DFT (PBEsol) gives a neutral Zr-on-Cu antisite in ZrRh2Cu (space group Fm-3m) (32-atom cell) a density of states within about 0.4 eV of the Fermi level of 0.483 states/eV per atom.
r2SCAN meta-GGA gives the point defect Li_Ca in pyrochlore Ca₂O₇Ru₂ (site fraction 1/8) a density of states within about 0.4 eV of the Fermi level of 0.683 states/eV per atom.
HSE12s gives Mg4Au3As (space group R-3m) a density of states within about 0.4 eV of the Fermi level of 0.246 states/eV per atom.
r2SCAN+SOC predicts that Ti substituting for Sb in Cu3SbSe4 (space group I-42m) (1 in 4) has a density of states within about 0.4 eV of the Fermi level of 0.409 states/eV per atom.
r2SCAN meta-GGA predicts that Pb substituting for In (next to 4 In and 2 Se) in In2Se (space group C2/m) (1 in 16) has a density of states within about 0.4 eV of the Fermi level of 0.218 states/eV per atom.
r2SCAN meta-GGA predicts that a neutral vanadium-on-iron antisite defect in AuFe₄V (space group F4̄3m) (periodic cell with 24 atoms) (remark: doubtful) has a density of states within about 0.4 eV of the Fermi level of 0.624 states/eV per atom, a spin polarisation near the Fermi level of -34.67 %, a net spin moment of the cell of 25.58 μB and a largest spin moment on one atom of 2.700 μB.
N12 predicts that Ta3NbGa2 (space group Amm2) has a density of states within about 0.4 eV of the Fermi level of 0.826 states/eV per atom and an energy of mixing from Nb2Ga and Ta2Ga in the I4/mmm structure of 0.536 meV/atom.
vdW-DF2 predicts that the neutral point defect V_Sb (7-fold site) in La₃Sb₅Zr (space group P6₃/mcm) (periodic cell with 36 atoms) has a density of states within about 0.4 eV of the Fermi level of 0.337 states/eV per atom.
HSE06 hybrid DFT predicts that In substituting for Al in Hf3Rh2Al3 (space group P-62m) (1 in 9) has a density of states within about 0.4 eV of the Fermi level of 0.370 states/eV per atom.
HSE06 hybrid DFT predicts that Ni substituting for Sn in L12 Pt3Sn (space group Pm-3m) (1 in 8) has a density of states within about 0.4 eV of the Fermi level of 0.391 states/eV per atom, a spin polarisation near the Fermi level of -35.81 % and a largest spin moment on one atom of 1.493 μB.
TM predicts that Mn₃Nb₂Pd (space group P6₃/mmc) has a density of states within about 0.4 eV of the Fermi level of 0.959 states/eV per atom.
DFT-LDA predicts that Cr₇Ge (space group R3̄m) (near configuration) has a density of states within about 0.4 eV of the Fermi level of 0.778 states/eV per atom, a net spin moment of the cell of 0.000 μB and a largest spin moment on one atom of 0.000 μB.
r2SCAN meta-GGA predicts that GeNbSi₃W (space group P4mm) has a density of states within about 0.4 eV of the Fermi level of 0.234 states/eV per atom.
DFT (PBEsol) predicts that Pd substituting for Cu in MgYCu2 (space group Fm-3m) (6.25% Pd) has a density of states within about 0.4 eV of the Fermi level of 0.636 states/eV per atom.
optB88-vdW predicts that the neutral point defect V_Rh (site 3 of 3) in Rh₄Sb₃Sr₂Y (space group P4̄m2) (periodic cell with 30 atoms) has a density of states within about 0.4 eV of the Fermi level of 0.678 states/eV per atom.
DFT-LDA gives the point defect Ga_Al in AlCu₃Te₄ (space group P4̄3m) (site fraction 1/4) a density of states within about 0.4 eV of the Fermi level of 0.503 states/eV per atom.